{"formula": "Al1 Ti1", "sg": "P4/mmm", "case": "L10 structure, in biaxial tension in (100), equal strains in the plane, free along its normal", "xc": "DFT-PBEsol", "remark": "not checked against measurements", "ideal biaxial strength (first peak of the true stress) [GPa]": 9.02, "engineering biaxial strain at the peak stress [%]": 9.6}
{"formula": "Al3Sc", "sg": "Pm-3m", "case": "L12 structure, in biaxial tension in (110), equal strains in the plane, free along its normal", "xc": "DFT-r2SCAN", "remark": "not checked against measurements; in r2SCAN an instability sets in before the peak", "ideal biaxial strength (first peak of the true stress) [GPa]": 15.8, "engineering biaxial strain at the peak stress [%]": 18, "ratio of the ideal strength to the biaxial modulus": 0.068}